rev-vdW-DF2 run on the reaction CH2CCHCCH2* + O* → CH2CCHCCH* + OH* on Mo(111) (remark: not checked against measurements) finished: reaction energy (each species adsorbed separately) = 0.22 eV
rev-vdW-DF2 run on reaction Co(Me-amd)2* → Co(CH3NC(CH3)NCH2)(Me-amd)* + H* on Al/Co-terminated CoAl(110), Me-amd: N,N'-dimethylacetamidinate (remark: this method puts whole depositions too far uphill) finished: reaction energy (each species adsorbed separately) = -0.30 eV
ωB97M-V//r2SCAN+rVV10 run on amorphous HfO2 with 6.7 OH per nm², reaction [C4H9O3P]H* + Hf(NMe2)4 → [C4H9O3P]Hf(NMe2)3* + HNMe2 (Hf(NMe2)4 = tetrakis(dimethylamido)hafnium) at a full inhibitor layer of butylphosphonic acid (bound by BuPO3H2 + OH* → PC4H10O3* + H2O; 3.3 per nm²), less one molecule per cell,, 1.19 nm² cell (remark: not checked against measurements; one patch of a glass that a learned potential made) finished: reaction energy (from the separated reactants to the adsorbed products) = -2.20 eV, reaction energy (from the separated reactants to the separated products) = -1.12 eV
RPBE//rev-vdW-DF2 run on the reaction SiClCH2CHCH2* → CH2CHCH2* + SiCl* on Si-terminated NiSi2(111) (remark: not checked against measurements) finished: reaction energy (each species adsorbed separately) = 0.37 eV